Simulation summary

According to r²SCAN ΔSCF on r²SCAN+rVV10 geometries, a C atom (in C6H16NSi; bonded to 3 H and C; one of 4 alike) of reacted SiH3(NiPr2) (split into C6H16NSi (on O) and H (on Si)) on SiO2 (amorphous, dried, strained and exposed Si, free OH: 1.4/nm²) (θ = 0.69 nm⁻²) (remark: not checked against measurements; one small patch, and a learned potential made the glass; the surface is metastable, as it has a lower form; other products may be lower) has a ΔEB(C 1s) relative to C coordinated by 3 H and one C in SiH3(NiPr2) gas of -0.16 eV, an initial-state contribution to the C 1s core-level shift relative to C bonded to 3 H and C in gas-phase SiH3(NiPr2) of 0.52 eV and a ΔBE_final-state(C 1s) vs. C bonded to 3 H and C in SiH3(NiPr2)(g) of -0.68 eV.
According to r²SCAN ΔSCF on r²SCAN+rVV10 geometries, a C atom (in C9H24HfN3; bonded to 3 H and C; one of 3 alike) of the adsorbed product of the step O-H* + Hf(NEtMe)4 → O-Hf(NEtMe)3* + HNEtMe on hydroxylated monoclinic HfO2 (001) facet with 7.6 μ-OH groups per nm² (θ = 0.95 nm⁻²) (remark: not checked against measurements; the product may have lower forms) has a C 1s XPS chemical shift with respect to C bonded to 3 H and one C in gaseous tetrakis(ethylmethylamido)hafnium of -0.40 eV, an initial-state part of the C 1s shift (relative to C bonded to 3 H and C in gaseous Hf(NEtMe)4) of 0.50 eV and a final-state (screening) part of the C 1s shift (relative to C bonded to 3 H and C in gaseous Hf(NEtMe)4) of -0.90 eV.
According to HSE06 ΔSCF on r²SCAN+rVV10 geometries, a C atom (bonded to O and 2 C, and to O of the surface) of intact adsorbed hexafluoroacetylacetone (enol) on clean α-Al2O3(0001) surface (θ = 0.73 nm⁻²) (remark: not checked against measurements; at best metastable, as a reacted form is lower; a bond of the surface opens) has a C 1s ΔBE (ref. C in gas-phase hfacH, bonded to O and 2 C, bonds to non-H atoms 1.23, 1.43 and 1.54 Å) of -0.27 eV.
At the r²SCAN ΔSCF on r²SCAN+rVV10 geometries level, a C atom (bonded to 3 H and C; one of 2 alike) of intact adsorbed iPrOH on pristine Ru(0001) (θ = 0.99 nm⁻²) (remark: not checked against measurements) shows a core-level C 1s binding-energy shift (relative to C bonded to 3 H and C in gaseous iPrOH, after adding the adsorbate-free surface's work function) of -1.03 eV, an initial-state part of the C 1s shift (relative to C bonded to 3 H and C in gaseous iPrOH, after adding the adsorbate-free surface's work function) of 1.23 eV and a final-state (screening) part of the C 1s shift (relative to C bonded to 3 H and C in gaseous iPrOH, after adding the adsorbate-free surface's work function) of -2.26 eV.
According to r²SCAN ΔSCF on r²SCAN+rVV10 geometries, a C atom (in CH3; bonded to 3 H, and to N of the surface) of reacted CH2 (turned into CH3 (with H from the slab, on N)) on NH2/NH-terminated β-Si3N4(0001) with 6.0 NH2 nm⁻² and 6.0 NH nm⁻² (θ = 0.67 nm⁻²) (remark: not checked against measurements; other products may be lower) has a C 1s BE shift from C with 4 bonded H neighbors in CH4 vapor of -0.98 eV, a C 1s binding-energy shift excluding final-state relaxation, relative to C coordinated to 4 H in gaseous CH4 of 0.68 eV and a final-state component ΔE_final of the C 1s shift from C bonded to 4 H in CH4 gas of -1.66 eV.
At the RPBE ΔSCF on r²SCAN+rVV10 geometries level, a C atom (in C6H5CoO; bonded to H, 2 C and Co; one of 5 alike) of reacted CoCp(CO)2 (split into C6H5CoO (on Ir) and CO (on Ir)) on Ir(111), with a quarter layer of O in fcc hollows (2×2) (coverage 0.98 per nm²) (remark: not checked against measurements; other products may be lower) shows a core-level C 1s binding-energy shift (relative to C bonded to H, 2 C and Co in gaseous CoCp(CO)2, after adding the adsorbate-free surface's work function) of -1.18 eV.